DFT results

When InMgCl3 (Pnma) (gap: G0W0, wavelength: 230, thickness: 500) is calculated with an independent-particle absorption spectrum (r²SCAN+rVV10, shifted to G0W0's gap), the computed absorption onset offset E_onset − Eg is 0.00 eV, the index of refraction n for 230 nm light is 2.44 and the optical birefringence at 230 nm is 0.619.
We ran r²SCAN+rVV10 on TiCuCsSe3 (Cmc21) (gap: own, wavelength: 589, thickness: 500) and found that its computed absorption onset offset E_onset − Eg is 0.10 eV, its computed Kane energy EP of the lowest direct interband transition is 0.04 eV, its spread of the absorption onset energy E_onset between polarisations is 0.54 eV, its α at λ = 589 nm is 37.15 per μm, its theoretical maximum solar cell efficiency for a film 500 nm thick is 15.1 % and its index of refraction n for 589 nm light is 2.74.
We ran an independent-particle absorption spectrum (r²SCAN, shifted to HSE06's gap) on r-boron nitride (gap: HSE06, wavelength: 589, thickness: 500) and found that its computed absorption onset offset E_onset − Eg is 0.55 eV, its spread of the absorption onset energy E_onset between polarisations is 0.00 eV, its α at λ = 589 nm is 0.00 per μm, its theoretical maximum solar cell efficiency for a film 500 nm thick is 0.0 % and its Abbe number (νd) is 35.4.
When HfBa2SbO6 (Cmmm) (gap: HSE06, wavelength: 589, thickness: 500) is calculated with an independent-particle absorption spectrum (r²SCAN, shifted to HSE06's gap), the computed absorption onset offset E_onset − Eg is 0.40 eV, the index of refraction n for 589 nm light is 2.32 and the optical birefringence at 589 nm is 0.279.
We ran an independent-particle absorption spectrum (r²SCAN+rVV10, shifted to HSE06's gap) on lithium scandium oxide (LiScO2) (I41/amd) (gap: HSE06, wavelength: 589, thickness: 500) and found that its computed absorption onset offset E_onset − Eg is 0.63 eV, its index of refraction n for 589 nm light is 1.94 and its optical birefringence at 589 nm is 0.009.
When sodium tetrafluoroaurate(III) (NaAuF4) (I4/mcm) (gap: HSE06, wavelength: 589, thickness: 500) is calculated with an independent-particle absorption spectrum (r²SCAN, shifted to HSE06's gap), the computed absorption onset offset E_onset − Eg is 0.36 eV, the index of refraction n for 589 nm light is 1.65 and the optical birefringence at 589 nm is 0.118.
We ran an independent-particle absorption spectrum (r²SCAN, shifted to HSE06's gap) on Ti2BiAgO6 (Cm) (gap: HSE06, wavelength: 1550, thickness: 500) and found that its computed absorption onset offset E_onset − Eg is 0.19 eV, its index of refraction n for 1550 nm light is 2.39 and its optical birefringence at 1550 nm is 0.086.
We ran an independent-particle absorption spectrum (r²SCAN, shifted to HSE06's gap) on Na3TlF6 (R3) (gap: HSE06, wavelength: 589, thickness: 500) and found that its computed absorption onset offset E_onset − Eg is 0.40 eV and its spread of the absorption onset energy E_onset between polarisations is 0.07 eV.
When Ca4N2S (Fd-3m) (gap: own, wavelength: 589, thickness: 500) is calculated with r2SCAN meta-GGA, the computed absorption onset offset E_onset − Eg is 0.94 eV, the computed Kane energy EP of the lowest direct interband transition is 0.00 eV, the index of refraction n for 589 nm light is 2.36 and the optical birefringence at 589 nm is 0.000.
We ran an independent-particle absorption spectrum (r²SCAN+rVV10, shifted to HSE06's gap) on AuLi3S2 (Ibam) (gap: HSE06, wavelength: 589, thickness: 500) and found that its computed absorption onset offset E_onset − Eg is 0.59 eV and its spread of the absorption onset energy E_onset between polarisations is 0.49 eV.
Measurements on CsF (Fm-3m) find a refractive index of 1.48 (at 390 nm). When rock-salt caesium fluoride (Fm-3m) (gap: own, wavelength: 589, thickness: 500) is calculated with r2SCAN meta-GGA, the computed absorption onset offset E_onset − Eg is 0.38 eV, the computed Kane energy EP of the lowest direct interband transition is 0.00 eV, the spread of the absorption onset energy E_onset between polarisations is 0.00 eV, the α at λ = 589 nm is 0.00 per μm, the theoretical maximum solar cell efficiency for a film 500 nm thick is 0.0 % and the index of refraction n for 589 nm light is 1.57.
We ran an independent-particle absorption spectrum (r²SCAN, shifted to G0W0's gap) on SnCa3LiSb (Pmc21) (gap: G0W0, wavelength: 1064, thickness: 500) and found that its computed absorption onset offset E_onset − Eg is 0.05 eV, its index of refraction n for 1064 nm light is 3.60 and its optical birefringence at 1064 nm is 0.054.